Computed values

PBEsol gives La2Au2CuPt3 (space group Cm) (+2.4% biaxial strain in the (001) plane) a total energy per atom referenced to zero strain of 9.179 meV/atom and a mean in-plane normal stress in the tension-positive convention of 3.110 GPa.

PBEsol gives Ga₂B₃N₅ (space group Cm, #8) (+1.5% biaxial strain in (010), no Poisson relaxation) a total energy per atom referenced to zero strain of 7.713 meV/atom and a mean in-plane normal stress in the tension-positive convention of 10.57 GPa.

r2SCAN predicts that LaHgSbS (space group R-3m) (-2.4% biaxial strain in the (0001) plane) has a total energy per atom referenced to zero strain of 13.26 meV/atom and a mean in-plane normal stress in the tension-positive convention of -3.038 GPa.

MACE-MPA-0 (machine-learned potential) predicts that CoGaGe (space group P4/nmm, #129) (-2.4% (001) biaxial strain) has a total energy per atom referenced to zero strain of 11.34 meV/atom and a mean in-plane normal stress in the tension-positive convention of -5.529 GPa.

MACE-MPA-0 (machine-learned potential) gives MgAl2O4 spinel (space group Fd-3m) (+0.75% uniaxial strain along [111]) a total energy per atom referenced to zero strain of 0.571 meV/atom and an applied uniaxial stress (σ > 0 for tension) of 2.508 GPa.

r2SCAN+D3(BJ) gives ordered Hf₀.₅Zr₀.₅Se₁.₇₅Te₀.₂₅ (space group Pm, #6) (uniaxial strain ∥ [100]: -1.5%) a total energy per atom referenced to zero strain of 2.072 meV/atom and an applied uniaxial stress (σ > 0 for tension) of -1.649 GPa.

MACE-MPA-0+D3(BJ) (machine-learned potential) gives B1 yttrium mononitride (-1.5% biaxial strain in (111), no Poisson relaxation) a total energy per atom referenced to zero strain of 8.708 meV/atom and a mean in-plane normal stress in the tension-positive convention of -6.652 GPa.

CHGNet 0.3.0 (machine-learned potential) gives NbWFe₂Co₈ (space group P4̄m2, #115) (+2.25% biaxial strain in (100), no Poisson relaxation) a total energy per atom referenced to zero strain of 18.00 meV/atom and a mean in-plane normal stress in the tension-positive convention of 9.892 GPa.